{"formula": "Se point defect in the Al36Ga12N48 host", "xc": "r2SCAN (Freysoldt)", "energy depth of the (+/−) defect level [eV]": -0.442, "U parameter of the defect centre [eV]": 0.984, "photoionisation energy [eV]": 0.173}
{"formula": "inverse perovskite Ti3InN", "xc": "r2SCAN+rVV10", "calculated density [g/cc]": 6.18, "decomposition energy ΔEd (compound minus competing phases) [meV per atom]": 27, "cohesive energy Ec [eV/atom]": 5.45, "density of states at the Fermi energy [per eV per atom]": 0.45, "measured": "density 6.15 g/cm³ (cubic, X-ray density)"}
{"formula": "PtPb2", "sg": "I4/mcm", "case": "compare: mixture", "xc": "BEEF-vdW", "remark": "relaxed again to a volume 9% larger than its try's", "BEEF-vdW formation energy [eV/atom]": -0.135, "σ(ΔEf) over the BEEF-vdW ensemble [eV/atom]": 0.054, "spread in the energy relative to the mixture of competing phases [meV per atom]": 28, "ensemble probability of stability against decomposition into its competing phases [%]": 30}
{"formula": "YPt2Si2", "sg": "C2/m", "case": "interstitial H", "xc": "DFT (PBEsol)", "binding energy of a single interstitial H atom [eV]": -0.44, "ΔV on adding one H atom [Å³]": 2.3, "change in total magnetic moment of the cell on adding one H atom [Bohr magnetons]": 0.00}